First-principles data

Formula	Symmetry	Theory	Remark	Mean electron mass [electron masses]
KTl2Li3I3Br3	Cm	DFT (PBEsol)	doubtful	0.52